BEEF-vdW on rev-vdW-DF2 geometries gives an ordered monolayer of the sulfonic acid C12H26O3S (R-SO3H → RSO3* + ½ H2, R = dodecyl) on bare Ni(111) (3.85 molecules per nm², 1 per cell) (remark: not checked against measurements; uncertain by about 0.2 μB) an adsorption-induced change in the spin magnetic moment of the ferromagnetic slab of 0.2 μB per molecule.
ωB97M-V/SMD//B3LYP-D4 predicts that the aqueous cleavage of the Ge-Ge bond of Ge(OGeH3)(GeH3)2-GeH3 (a cluster model of germanium under its native oxide) by F⁻ (3 further explicit waters, etchant at 1 mol/L, direct path with no adduct) (remark: this method missed its lab check; the change with temperature is unreliable; ωB97M-V's barriers for Ge and SiGe are far above those from measured etch rates) has a largest free energy barrier at 80 °C measured from the reactants or any preceding minimum of 145.7 kJ mol⁻¹ and a common logarithm of the transition-state theory (TST) rate per bond per second in 1 molar etchant at 80 °C of -8.7.
transition-state theory with Eckart tunneling on ωB97M-V//ωB97X-D3(BJ) gives the gas-phase protolysis Sn(N(CH3)2)4 + N2H4 → Sn(N(CH3)2)3(NH2NH) + HN(CH3)2 (remark: this method missed its lab check on rates) a log₁₀ of the rate coefficient in cm³ molecule⁻¹ s⁻¹ at 100 °C in the high-pressure limit of -19.5, a log₁₀ of the rate coefficient in cm³ molecule⁻¹ s⁻¹ at 200 °C in the high-pressure limit of -18.4, a log₁₀ of the rate coefficient in cm³ molecule⁻¹ s⁻¹ at 300 °C in the high-pressure limit of -17.7 and a log₁₀ of the rate coefficient in cm³ molecule⁻¹ s⁻¹ at 400 °C in the high-pressure limit of -17.1.
r2SCAN on HSE06 geometries predicts that Ag replacing Si in β-trisilicon tetranitride [P63/m, hexagonal] (charge 0, spin 3/2, about Cs symmetry, nucleus: Ag with 4 N at 1.97 to 2.05 Å, part of the defect, 1.97 Å from the atom with the most spin) (remark: transition-metal guests' couplings missed their lab check; the orbital term is left out, and may be large) has a ¹⁰⁷Ag dipolar hyperfine coupling T (A∥ = a_iso + 2T) of -5.31 MHz.
r2SCAN gives an O atom (bonded to 1 In, 1 Ga and 1 Zn; 3.02 Å from the defect) at interstitial H (charge -1; as H on metal; nearest metals In at 1.8 Å, In at 2.2 Å, Zn at 2.4 Å, Ga at 3.1 Å and Ga at 3.3 Å) in amorphous InGaZnO4 (remark: not checked against measurements; a learned potential made the glass; usually not the lowest form at this charge; includes a lasting rearrangement of the glass; without the cell's charged background, about 0.2 eV higher per unit of positive charge; with the core hole its sign may differ) an initial-state O 1s core-level shift (CLS) from the mean O binding energy in the defect-free film of -0.17 eV and an initial-state O 1s core-level binding energy shift relative to the same atom in the defect-free structure of -0.16 eV.
transition-state theory on HSE06-D3(BJ)//r2SCAN+rVV10 gives the reaction O-Ni(acac)* + H2O → O-Ni(OH)* + Hacac (co-reactant's ligand exchange; following O-H* + Ni(acac)2 → O-Ni(acac)* + Hacac; the grafted Ni is bonded to one O and one OH of the surface) on α-cristobalite SiO2(101) with 4.9 single silanols per nm² (1.63 nm² cell) (remark: r2SCAN+rVV10 missed its lab check on barriers; the products lie above the transition state; the saddle may be that of another motion) a log10 k_ads→TS (k in s⁻¹) at 300 °C of -2.7 and a log10 k_ads→TS (k in s⁻¹) at 400 °C of -0.4.
r2SCAN gives an O atom (bonded to 1 In and 3 Zn; 3.45 Å from the defect) at an O vacancy holding one H (charge -1; as H on metal; the missing O was bonded to 2 In and 1 Ga; nearest metals Ga at 1.6 Å, In at 1.7 Å, In at 2.4 Å, Zn at 3.3 Å and Zn at 3.7 Å) in a-In–Ga–Zn–O with cation ratio In:Ga:Zn = 5:1:6 (remark: not checked against measurements; a learned potential made the glass; it may ionize in a larger cell; metals trap two of the electrons, and in HSE06 such forms are almost never as stable as charge +1; without the cell's charged background, about 0.2 eV higher per unit of positive charge; with the core hole its sign may differ) an initial-state O 1s core-level shift (CLS) from the mean O binding energy in the defect-free film of 0.14 eV and an initial-state O 1s core-level binding energy shift relative to the same atom in the defect-free structure of -0.16 eV.
RPBE ΔSCF on r2SCAN+rVV10 geometries predicts that a C atom (bonded to H and 2 C, and to Al of the surface) of intact adsorbed CoCp(CO)2 on adsorbate-free Al (111) facet (coverage 0.91 per nm²) (remark: not checked against measurements; partly dissociated, with a bond stretched by over 18%) has a core-level C 1s binding-energy shift (relative to C bonded to H, 2 C and Co in gaseous CoCp(CO)2, after adding the adsorbate-free surface's work function) of -3.14 eV.
HSE06-D3(BJ)//r2SCAN+rVV10 with a ωB97M-V cluster correction predicts that the reaction Si-H* + InMe3 → Si-InMe2* + CH4 (ligand exchange on a hydrogen-ended surface) on Si(110), with one H on each top Si atom (1.25 nm² cell) (remark: not checked against measurements) has an activation energy from the adsorbed state of 1.55 eV, a ΔETS (vs. separated reactants) of 1.03 eV, a reverse activation energy relative to the adsorbed products of 2.36 eV and an overall activation energy (maximum energy increase from any state to any later state, including desorption) of 1.55 eV.
RPBE ΔSCF on r2SCAN+rVV10 geometries predicts that a surface Cu atom (bonded to 9 Cu, and to As of the adsorbate; 0.1 Å above the adsorbate-free surface's top heavy atom) beside intact adsorbed AsMe3 on adsorbate-free Cu (111) facet (coverage 1.14 per nm²) (remark: its lab check passed, but had no case like this) has a binding energy of the Cu 2p3/2 photoemission line (zero at the Fermi level, calibrated using one measured line) of 933.01 eV and a Cu 2p3/2 CLS relative to the substrate component of 0.20 eV.
r2SCAN+rVV10 predicts that a bilayer of α-In2Se3-type Ga2Te3 (fourfold side down) on α-In2Se3-type Ga2Te3 (fourfold side up) in AcBbA CbBaC stacking (sites lettered from the bottom, anions in capitals) (remark: not checked against measurements; a layer's own planes slip at some shifts, so it may keep its form only by symmetry) has a valence band maximum at 0.30 of the way from Γ to M relative to the upper vacuum level of -5.372 eV, a share of the VBM partial charge density in layer 1 from the bottom of 50 %, a share of the VBM partial charge density in layer 2 from the bottom of 50 %, a vacuum-aligned CBM at M (top-side vacuum reference) of -5.045 eV, a layer-projected weight of the conduction band minimum (CBM) on layer 1 from the bottom of 50 % and a layer-projected weight of the conduction band minimum (CBM) on layer 2 from the bottom of 50 %.
HISS gives the Cl-for-O substitution in amorphous Ga-Zn oxide with 1 Ga to every 1 Zn (at an O site originally bonded to Ga at 1.83 Å, Ga at 1.84 Å, Zn at 1.98 Å) (remark: a learned potential made the glass; not checked against measurements; one site in one model; includes a lasting rearrangement of the glass) an O-vacancy filling reaction energy vs. ½Cl2 (q_empty = 0, q_filled = +1, EF at CBM, favorable below zero) of -1.17 eV.
optB88-vdW//rev-vdW-DF2 predicts that the reaction ZrCp2Cl2(g) + 2 SiCl4(g) + 10 H2(g) → ZrSi2(s) + 5 C2H4(g) + 10 HCl(g) (remark: this method missed its lab check, putting depositions too far uphill) has a ΔE_rxn (electronic) of 9.66 eV, a Gibbs reaction energy at 200 °C, all gases at 1 bar each of 7.79 eV, a Gibbs reaction energy at 300 °C, all gases at 1 bar each of 7.26 eV and a Gibbs reaction energy at 400 °C, all gases at 1 bar each of 6.76 eV.
r2SCAN on r2SCAN+rVV10 geometries gives a C atom (in C14H17Ru; bonded to H, 2 C and Ru, and to Ta of the surface) of reacted Ru(EtCp)2 (split into C14H17Ru (on Ta) and H (on Ta)) on adsorbate-free Ta (110) facet (coverage 0.81 per nm²) (remark: other products may be lower) a ground-state partial charge on C from Bader analysis of -0.36 e, a Bader charge on core-ionised C, counting the hole's positive charge of -1.26 e and an extra electrons in the adsorbate's Bader volumes with the core hole relative to the ground state (overestimate of charge transfer) of 0.73.
r2SCAN+rVV10 gives the band of the bend of OH bonded to two Al (the 3rd highest in wavenumber of 3 such; 2 modes per cell) at the reacting site after the step O-H* + SiPh(OMe)3 → O-SiPh(OMe)2* + MeOH on α-Al2O3(0001) (hydroxylated, bridging OH: 15.3 nm⁻²) (1.4 nm² cell) (remark: such values missed their lab check in r2SCAN+rVV10; the product may have lower forms) a lowest harmonic normal-mode frequency within the band of 849 cm⁻¹ and a highest harmonic normal-mode frequency within the band of 855 cm⁻¹.
rev-vdW-DF2 gives SiH3Cl* → SiH2Cl* + H* on Si-terminated PtSi(011) (b < a < c) with 5.1 F nm⁻² preadsorbed (1.58 nm² cell) (remark: this method missed its lab check on clean surfaces' barriers; any barrier to entering the layer is left out; the top lies below the separated reactants or products) a TS energy vs. gas-phase reactant of 0.10 eV.
r2SCAN+rVV10 predicts that a shorted capacitor of wurtzite Al0.75Y0.25N (0001) between B-ended ZrB2(0001) electrodes (8 cation planes thick, ordered alloy with zigzag chains of the rarer cation, AlB2-type ZrB2 strained to fit the film, abrupt single-domain model, at the interface that the polarization points away from) (remark: not checked against measurements; the electrode is strained by up to 5.6%) has an areal density of Y(film)–Zr(electrode) contacts of 2.7 per nm², a shortest contact distance between film Y and electrode Zr atoms of 3.66 Å and an average Y–Zr contact length (Y in the film, Zr in the electrode) of 3.66 Å.
LAK on r2SCAN geometries predicts that InP (F-43m) with a substitutional yttrium concentration of 1.2×10²¹ cm⁻³ (6.25% of the indium sublattice) (periodic array of neutral dopants, at the undoped r2SCAN+rVV10 lattice, no spin-orbit coupling) (remark: not checked against measurements) has a doping-induced valence band edge shift (aligned at the host cores) of -0.119 eV, a spectral weight PKm(k) of the valence band edge state of 94 %, an Y contribution to the valence band maximum of 3.8 %, a change in CBM energy due to doping, with the host atom cores as reference of 0.123 eV, a spectral weight retained by the conduction band edge of 92 % and an yttrium character of the conduction band edge of 0.7 %.
LC-ωPBE-D3(BJ)/SMD//B3LYP-D4 predicts that the aqueous cleavage of the Ga-N bond of Ga(OH)2(H2O)-NHGa(OH)2(H2O) (a cluster model of GaN) by HF with H3O⁺ (3 further explicit waters, etchant at 1 mol/L, its parts already together, a path on which the metal first binds the new group) (remark: this method missed its lab check; rough, as its top isn't a saddle; the metal has fewer neighbors than in many solids, so may react far more easily than its film; the metal may hold too few waters; ωB97M-V's barriers on metals are below measured ones; forms with a further bridge, which can be much lower, were left out) has a largest free energy barrier at 25 °C measured from the reactants or any preceding minimum of 68.0 kJ mol⁻¹ and a log10 of the Eyring rate constant per bond (s⁻¹) at 25 °C and 1 M preassociated etchant of 0.9.
PBEsol on r2SCAN+rVV10 geometries gives a substrate-free HfO2 film with a thickness of 8 cation layers, cut parallel to the (011) plane of the polar Pca21 crystal (polar axis c, with 1 H2O taken up on each face per 37 Å² cell) (remark: the same calculation in r2SCAN+rVV10 missed its lab check; includes the effect of the field from its faces' net charge; the bare film is only metastable; it may have no barrier to the lower form; only metastable) an adsorption energy per H2O relative to the bare film (negative if favorable) of -1.878 eV.
HSE06 predicts that Al on Si's site next to a vacancy of C in 4H-SiC [P63mc] (in its lowest form at each charge) (remark: not checked against measurements) has a relaxation volume at charge +1, Fermi level at the top of the valence band of 1.9 Å3, a trace of the relaxation volume tensor for q = +1, EF at the CBM of 2.3 Å3, a change in formation energy per unit tensile biaxial strain in the (001) plane for charge state +1 with the Fermi level at the valence band maximum of -95 meV/% and a formation energy change per unit tensile strain under [100] uniaxial stress, q = +1, EF at the valence band maximum of -38 meV/%.
rev-vdW-DF2 on r2SCAN+rVV10 geometries gives the reaction Ge-O + NH3 → Ge-NH2 + H-O of one molecule with one Ge-O bond in amorphous GeO2 (at one 1.77 Å bond picked as typical, with the attacked Ge bonded to 4 O, and the leaving O to 2 Ge at an angle of 113° to the bond) (remark: barely checked against measurements; a learned potential made the glass; other bonds change too; probably about 0.2 eV too low, to judge by coupled cluster on molecules; includes the molecule's move from another atom, where it may react more easily; the attacked bond doesn't fully break) a transition-state energy above the molecule's lowest state beside the bond of 2.11 eV.
ωB97X-D3(BJ) predicts that the gas-phase ligand exchange HfCl4 + BBr3 → HfBrCl3 + BBr2Cl has a molar reaction entropy ΔrS at T = 298 K and p = 1 bar of 18.3 J/(mol K) and a change in zero-point energy on reaction of 0.5 kJ mol⁻¹.
r2SCAN with HSE06 band edges predicts that Au replacing Hf in hafnon (hafnium(IV) silicate) has a lowest stable net charge of -3 e.